Computed values

Within DFT-PBEsol, Ca2SiSe5 [Cm] is found to have a mean distance d_avg of the 10 nearest atoms from the Ca site of 3.213 Å. Within DFT-PBEsol, CaCuBiTe3 [P21/m] is found to have a mean distance d_avg of the 10 nearest atoms from the Ca site of 3.303 Å.